First-principles data

monoclinic CrNi₃P₄ (space group Pm, #6) by r2SCAN => d ln μ/d ln V of the magnetic moment μ 6.40, B 133 GPa